DFT results

[HSE] Cs1 Cu1 Na2 O2 (I4/mmm, tetragonal), neutral sodium vacancy, relative to the pure elements, supercell of 30 atoms (remark: doubtful: it includes the strain energy of another functional's geometry): defect formation enthalpy ΔH_f = 2.6 eV
[r²SCAN] Sb3 Sc10 Te3 (P-62m, hexagonal), substitutional bismuth on the scandium site (next to 3 Sb, 2 Sc and 3 Te), substitution level 1/20: unit-cell edge length a = 8.601 Å, lattice parameter c = 5.858 Å, average bond length at the dopant site (8 nearest neighbors) = 3.166 Å, relative change in mean atomic volume = 2.968 %
[HSE] Sb2Se3 (P21/m), P substituting for Se (site 3 of 3), 1 in 24 (remark: doubtful: it includes the strain energy of another functional's geometry): energy of substitution = 1.3 eV
[HSE] nickel(III) fluoride (NiF₃) (R-3, rhombohedral), (11-20) slab, 9.6 Å thick layer: E_vac − E_VBM = 10.2 eV
[r²SCAN] W3Mo2 (R-3m), (0001) surface, 13.6 Å film: vacuum work function = 4.2 eV
[PET-OMat-S (machine-learned potential)] Ag1 Cu1 Sb1 (P4/nmm, tetragonal): lowest optical-branch frequency at the BZ center (negative for an imaginary mode) = 50.01 cm^-1
[r²SCAN] Mo4 Ta1 (I4/mmm, tetragonal), substitutional niobium on the molybdenum site (8-fold site), substitution level 1/20: unit-cell edge length a = 3.178 Å, lattice parameter c = 15.97 Å, average bond length at the dopant site (8 nearest neighbors) = 2.760 Å, relative change in mean atomic volume = 0.484 %
[MS1] Al1 Cr1 Mn1 (I4mm, tetragonal) (remark: doubtful: it includes the strain energy of another functional's geometry): E_f = -0.1 eV per atom